First-principles data

## PtAu5Ag4 (space group P4/mmm)
DFT (PBEsol) results
remark: without LO-TO splitting
top zone-centre optical mode: 168 cm^-1

## (010)-oriented In3P2As surface (space group Cc), 6.3 Å film
DFT-LDA results
remark: doubtful: it includes the strain energy of another functional's geometry
γ_surf: 0.76 J/m^2